Computed values

PBE+D3 gives 39R-silicon carbide in R3m, rhombohedral (remark: doubtful: it includes the strain energy of another functional's geometry) a formation energy of -0.3 eV/atom. Experiment gives SiC (β, cubic, F-43m) a formation enthalpy of -65.3 kJ/mol (298 K). PBE+U gives Ni12Gd2As7 in P-6, hexagonal a formation energy of -0.5 eV/atom. DFT-r2SCAN gives ZrBaTe3 in Pnma, orthorhombic a formation energy of -1.5 eV/atom. PET-MAD-S 1.6 (machine-learned potential) gives In2Sr in P6/mmm, hexagonal a formation energy of -0.6 eV/atom. DFT-PBE predicts that NiPt6B3 in Cm, monoclinic has a formation energy of -0.2 eV/atom. DFT (LDA) predicts that HfSiC2 in P3m1 (remark: doubtful: it includes the strain energy of another functional's geometry) has a formation energy of -0.1 eV/atom. BLYP gives PtPdGeSi in Pm, monoclinic (remark: doubtful: it includes the strain energy of another functional's geometry) a formation energy of -0.4 eV/atom. SevenNet-0 (machine-learned potential) gives AlYScN3 in I4mm, tetragonal a formation energy of -1.4 eV/atom. DFT-PBE gives MnFeNi6 in P4/mmm a formation energy of -0.1 eV/atom. DFT-r2SCAN gives LiNa2AsO4 in P-6m2, hexagonal (remark: doubtful: it includes the strain energy of another functional's geometry) a formation energy of -1.4 eV/atom. DFT (LDA) predicts that Pb7Sn5Si4 in P3m1, trigonal has a formation energy of 0.3 eV/atom. PBE+D3(BJ) predicts that Sn4Se5S3 in Cm (Cm order with 50% unlike pairs) has a formation energy of -0.4 eV/atom.